Computed values

Crystal  System  Theory  Remark  Result
an N vacancy near the interface of Si3N4 on the polar faces of GaN  1.4 Å into the GaN from interface 1, the Ga face, (0001), of GaN against Si3N4  r2SCAN  one site in one model; a metastable level in HSE06; the defect moves or rebonds away from this site; the same calculation in HSE06 missed its lab check  (0/-1) charge transition level above the VBM of GaN 1.60 eV
O-decorated V_N near the interface between Al₂SiO₅ and GaN(0001)  1.5 Å into the GaN from its (0001) gallium-face interface with Al₂SiO₅ (interface 1)  HSE06  one site in one model; one charge is only metastable; this method missed its lab check  (+1/0) charge transition level above the VBM of GaN 3.70 eV; (+1/-1) charge transition level above the VBM of GaN 3.58 eV; (0/-1) charge transition level above the VBM of GaN 3.47 eV
V_O–F complex near the SiO₂/polar GaN interface  1.4 Å inside the a-SiO₂ layer, measured from interface 2 with the N-face (0001̄) of GaN  TASK  one site in one model; a metastable level in HSE06; its depth differs with its charge; the same calculation in HSE06 missed its lab check  (0/-1) charge transition level above the VBM of GaN 2.03 eV
Ga vacancy decorated with H near the interface of a pseudomorphic Al₀.₂₅Ga₀.₇₅N layer on GaN(0001)  4.2 Å into the Al0.25Ga0.75N from interface 1, the Ga face, (0001), of GaN against Al0.25Ga0.75N  TASK  one site in one model; one charge is only metastable; the defect moves or rebonds away from this site; a broken-symmetry spin state; the same calculation in HSE06 missed its lab check  (+4/+1) charge transition level above the VBM of GaN -0.19 eV; (+2/+1) charge transition level above the VBM of GaN -1.42 eV
O vacancy close to the GaN(0001)/HfO₂ interface  0.8 Å into amorphous HfO₂ from interface 1 (Ga face, (0001), of GaN), site bonded to 1 Ga + 2 Hf  HSE06  one site in one model; one charge is only metastable; includes a wider rearrangement of the stack; not converged with the cell's size; this method missed its lab check  (0/-1) charge transition level above the VBM of GaN 4.39 eV; trap level (0/-1) below EC of GaN -1.18 eV; (0/-1) charge transition level above the a-HfO₂ VBM 5.40 eV; energy from the 0/-1 transition level up to the amorphous HfO₂ CBM 0.16 eV; (0/-2) charge transition level above the VBM of GaN 4.31 eV; trap level (0/-2) below EC of GaN -1.10 eV
C_N near the Al₂O₃/GaN(0001) interface  4.1 Å into the GaN from its (0001) gallium-face interface with Al₂O₃ (interface 1)  TASK  one site in one model; one charge is only metastable; the same calculation in HSE06 missed its lab check  (+1/0) charge transition level above the VBM of GaN -0.24 eV